Calculations on Co3Al2GeO8 (Imm2) (-2.25% uniaxial strain along [100]) with DFT-r2SCAN yield a net magnetization of 0.21 μB per atom.

Calculations on IrRhCo<sub>2</sub> (Cm) (+2% uniaxial strain along [010]) with optB86b-vdW yield a net magnetization of 0.60 μB per atom.

Calculations on BiFeO3 (Pm-3m) with TPSS yield a net magnetization of 0.54 μB per atom. When BiFeO3 (perovskite) is measured, the saturation moment per atom is 0.01 μB (in a saturating field, 5 K, weak ferromagnetism of canted antiferromagnet, epitaxial film, SQUID magnetometry).

Calculations on τ-manganese aluminum with DFT-r2SCAN yield a net magnetization of 1.31 μB per atom.

Calculations on NiMn<sub>2</sub>SnO<sub>6</sub> (R3) (+3% biaxial strain in the (0001) plane) with MS2 yield a net magnetization of 0.60 μB per atom.

Calculations on TaRuNiCo (Pmmm) with LDA (VWN) yield a net magnetization of 0.16 μB per atom.

With WC, we obtain for Fe<sub>2</sub>PtNi (Pmm2) a net magnetization of 1.55 μB per atom.

With DFT-PBEsol, we obtain for Fe<sub>5</sub>Co<sub>3</sub> (Im-3m) (+1.5% biaxial strain in the (111) plane) a net magnetization of 2.29 μB per atom.

With DFT-r2SCAN, we obtain for Ba2HfRuO6 (Fm-3m) (+0.75% uniaxial strain along [001]) a net magnetization of 0.20 μB per atom.

Calculations on Fe2O3 (R-3c) (-3% biaxial strain in the (0001) plane, other dimensions held) with DFT-r2SCAN yield a net magnetization of 0.40 μB per atom. Experiment gives unstrained Fe2O3 (α (hematite), R-3c) a saturation moment per atom of 0.002 μB (in a saturating field, along perpendicular to [111], weak ferromagnetic moment of canted antiferromagnet).

With DFT-PBEsol, we obtain for Mn<sub>3</sub>Co<sub>6</sub>Zn<sub>2</sub>Sb (P-3m1) a net magnetization of 1.05 μB per atom.

Calculations on KNa<sub>3</sub>Ni<sub>4</sub>F<sub>12</sub> (Pm) with DFT-r2SCAN yield a net magnetization of 0.00 μB per atom.

Calculations on LiPd<sub>2</sub>CrO<sub>4</sub> (Pmmn) with PBE+U yield a net magnetization of 0.38 μB per atom.

With DFT-PBE, we obtain for La<sub>2</sub>NiMnS<sub>6</sub> (Fm-3m) a net magnetization of 0.35 μB per atom.

With rSCAN, we obtain for IrCo (R-3m) a net magnetization of 0.00 μB per atom.

Calculations on MnCoNi<sub>2</sub> (Pmmm) (-3.6% uniaxial strain along [100]) with DFT-r2SCAN yield a net magnetization of 0.00 μB per atom.